Simulation summary

| Crystal | Space group | Theory | Wavenumber of the lowest-lying optical phonon at the Brillouin zone centre (negative if imaginary) [cm^-1] |
|---|---|---|---|
| cubic LaYCuZn | F-43m, #216 | PET-MAD-S 1.6 (machine-learned potential) | 73.79 |